Simulation summary

- tetragonal CaPd₄Sn₂ (space group I4/mcm), Cu_Pd defect, 1 in 16: r2SCAN (remark: doubtful) substitution energy E_sub 0.70 eV
- D022 titanium trialuminide, Au_Ti defect, 1 in 9: HSE06 substitution energy E_sub 1.67 eV
- hexagonal tungsten silicide (space group P6₂22), Y_W defect, 1 in 9: HSE06 (remark: doubtful: it includes the strain energy of another functional's geometry) substitution energy E_sub 1.47 eV
- orthorhombic As₄Au₃Ba₂Cu (space group C222), Li_Au defect (5-fold site), 1 in 9: PBEsol substitution energy E_sub -0.40 eV
- orthorhombic CsHgLiSe₂ (space group Cmme), Cu_Hg defect, 1 in 6: r²SCAN+D3(BJ)-ATM substitution energy E_sub 1.14 eV
- orthorhombic LaN₂OTa (space group Pmc2₁), Lu_La defect (8-fold site), 1 in 8: PBEsol substitution energy E_sub 0.47 eV
- tetragonal CaIr₄Si₄Zr (space group P4/mmm), Bi_Si defect (site 2 of 2), 1 in 16: r2SCAN substitution energy E_sub 3.11 eV
- pyrite-type plumbic oxide (space group Pa-3), Nb_Pb defect, 1 in 16: r2SCAN substitution energy E_sub -7.08 eV
- hexagonal BCuPd₃Sr (space group P6/mmm), Fe_Pd defect, 1 in 18: r2SCAN substitution energy E_sub 1.51 eV
- tetragonal LaVO4 (space group I41/amd), Pd substituting for V, 1 in 6: mBEEF (remark: doubtful: it includes the strain energy of another functional's geometry) substitution energy E_sub 10.54 eV
- tetragonal Cd₂PoS (space group I-42d), Bi_Po defect, 1 in 8: HSE06 (remark: doubtful: it includes the strain energy of another functional's geometry) substitution energy E_sub 1.77 eV
- triclinic C₄Nb₄TiW (space group P-1), Sc_Ti defect, 1 in 4: PBEsol substitution energy E_sub 0.31 eV
- rhombohedral F₆GaK₂Tl (space group R-3), Se_F defect, 1 in 18: SevenNet-l3i5 (machine-learned potential) substitution energy E_sub 4.39 eV
- orthorhombic Ir₄Ta₃W (space group Pmmm), Pt_Ir defect (next to 4 Ir, 6 Ta and 2 W), 1 in 16: r2SCAN substitution energy E_sub -0.16 eV
- trigonal Bi₃STe₂ (space group P-3m1), Br_Te defect (6-fold site), 1 in 12: r²SCAN+D3(BJ)-ATM substitution energy E_sub -0.35 eV
- tetragonal Ga₂NbV₂ (space group P4/mbm), Fe_V defect, 1 in 12: LDA (remark: doubtful: it includes the strain energy of another functional's geometry) substitution energy E_sub 0.73 eV